{"formula": "O in bcc Mo (at the Σ3 (110) twist GB)", "case": "interstitial, 2.37 solute atoms/nm²", "xc": "r²SCAN", "minimum O-Mo internuclear distance [Å]": 2.03, "Bader charge of the O solute [e]": -1.29, "segregation-induced normal expansion of the grain boundary, relative to the undecorated boundary [Å]": 0.12}